Calculated properties

DFT (PBE) gives wurtzite magnesium telluride a static relative permittivity of 8. As measured, it has a static permittivity of 6.1 (β, wurtzite).